Compound	Symmetry	System	Theory	Remark	Result
Mg2ZrTiO6	No. 123	-	AM05+U	doubtful	hole effective mass (harmonic mean over directions) 1.663 mₑ
MgZr3C2	No. 194	-	PBEsol	-	E_form -0.67 eV per atom
WPt4Ir3	No. 139	-	PET-OMat-S (machine-learned potential)	-	min. optical phonon freq. at Γ (imag. as negative) 78.49 cm-1
Mn2CoN	No. 187	with the lattice vectors of Mn2IrN	HSE06	-	net magnetization 2.04 Bohr magnetons per atom
PtPd2Cu9	No. 123	-3% strain applied along the [100] axis	PBEsol	-	near-Fermi-level density of states (DOS, window half-width ≈ 0.4 eV) 0.422 states/eV per atom; E(ε) − E(0) 3.069 meV per atom; uniaxial stress (tension positive) -2.366 GPa
VS	No. 109	with the lattice vectors of NbS	MACE-MPA-0 (machine-learned potential)	-	elastic constant C44 29.55 GPa; Voigt-Reuss-Hill Poisson ratio ν_VRH 0.072; v_L (polycrystal) 4.344 km/s; transverse acoustic velocity v_T in polycrystalline form 2.949 km/s; Debye temperature Θ_D from the average sound velocity 383.9 K
Rh2CoPb	No. 139	-	SevenNet-l3i5 (machine-learned potential)	-	mean atomic volume 15.7 Å3/atom
LaPdCuZn	No. 160	(0001)-plane biaxial strain: -0.5%	mBEEF	-	near-Fermi-level density of states (DOS, window half-width ≈ 0.2 eV) 0.571 states/eV per atom; mean Fermi speed 5.232 10⁵ m/s